First-principles data

ilmenite-type NiMnO3 in R-3, no. 148, (0001) slab by r²SCAN => surface energy 1.03 J/m²